First-principles data

| compound | functional | remark | barrier to pass through the sheet from its deepest site [eV] |
|---|---|---|---|
| one Ru atom on free-standing pristine monolayer 1T-PtS2 | RPBE on r2SCAN+rVV10 geometries | not checked against measurements; may not be converged; assumes that the spin changes freely | 2.16 |
| Ta single atom on pristine 1T-phase TiS₂ monolayer, free-standing | rev-vdW-DF2 on r2SCAN+rVV10 geometries | not checked against measurements; a lower state that displaces an atom of the sheet isn't counted | 1.66 |
| one Fe atom on a free-standing 1H-MoTe₂ sheet with an O impurity on one Te site of the upper surface | HSE06+rVV10 on r2SCAN+rVV10 geometries | not checked against measurements; assumes that the spin changes freely | 1.59 |
| Pt adatom on a free-standing GaS monolayer containing a single top-layer S vacancy | r2SCAN+rVV10 | not checked against measurements; the path crosses beside the opening | 4.42 |
| one Ir adatom on freestanding perfect 1H-MoS₂ monolayer with the in-plane lattice expanded by 4% biaxially | rev-vdW-DF2 on r2SCAN+rVV10 geometries | not checked against measurements | 1.33 |
| Nb single atom on pristine InSe monolayer, free-standing | HSE06+rVV10 on r2SCAN+rVV10 geometries | not checked against measurements; the highest hop lies on one face, not in the crossing; a lower state that displaces an atom of the sheet isn't counted | 1.36 |
| Hf single atom on pristine GaSe monolayer, free-standing | RPBE on r2SCAN+rVV10 geometries | not checked against measurements; the highest hop lies on one face, not in the crossing; assumes that the spin changes freely; a lower state that displaces an atom of the sheet isn't counted | 2.88 |
| Hf single atom on pristine 1T-phase TiS₂ monolayer, free-standing | rev-vdW-DF2 on r2SCAN+rVV10 geometries | not checked against measurements; a lower state that displaces an atom of the sheet isn't counted | 1.51 |
| one W atom on a free-standing trigonal-prismatic (1H) NbS₂ monolayer missing one S atom from its upper face | rev-vdW-DF2 | not checked against measurements; a lower state that displaces an atom of the sheet isn't counted | 1.44 |
| V single atom on pristine 1T-phase PtSe₂ monolayer, free-standing | HSE06+rVV10 on r2SCAN+rVV10 geometries | not checked against measurements | 1.32 |
| one Al atom on free-standing monolayer 1H-MoTe2 with two Te vacancies, one in each face and as close as they can be | HSE06+rVV10 on r2SCAN+rVV10 geometries | not checked against measurements; may not be converged; leaving the opening costs more | 1.24 |
| lone rhenium adatom on suspended monolayer graphene with a subnanometre pore of one missing C6 ring, its 6 rim atoms replaced by oxygen | HSE06+rVV10 on r2SCAN+rVV10 geometries | not checked against measurements; a lower state that displaces an atom of the sheet isn't counted | 2.13 |